{"compound": "rhombohedral Na4CrSe2Br3", "space_group": "R-3m, rhombohedral", "system": "pair: Br Se", "method": "PET-OMATPES, in a cluster expansion on structures that the potential relaxed and DFT didn't", "fraction of antisite defects at 1000 K (ML potential cluster expansion) [%]": 0.0, "ordering energy from an MLIP-based cluster expansion [meV/atom]": 286}